* •N≡Ga2Al dangling bond with an added F, near the interface of Si3N4 on polar-face Al0.25Ga0.75N, 1.1 Å deep in Al0.25Ga0.75N, interface 2, N-face (000-1) Al0.25Ga0.75N/Si3N4: HISS (remark: one site in one model; a metastable level in HSE06; a lower structure may be missing; the carrier is trapped on other atoms nearby; the same calculation in HSE06 missed its lab check) transition level above valence band of Al0.25Ga0.75N (+1/0) 1.67 eV
* a Ga vacancy near the interface of SiO2 on the polar faces of Al0.25Ga0.75N, 0.8 Å into the Al0.25Ga0.75N from interface 1, the metal face, (0001), of Al0.25Ga0.75N against SiO2, at a site bonded to 3 N + 1 O: hybrid DFT (HSE06) (remark: one site in one model; includes a wider rearrangement of the stack; not converged with the cell's size; this method missed its lab check) transition level above valence band of Al0.25Ga0.75N (-2/-3) 2.73 eV, transition level below conduction band of Al0.25Ga0.75N (-2/-3) 0.99 eV, transition level above valence band of amorphous SiO2 (-2/-3) 3.71 eV, transition level below conduction band of amorphous SiO2 (-2/-3) 3.77 eV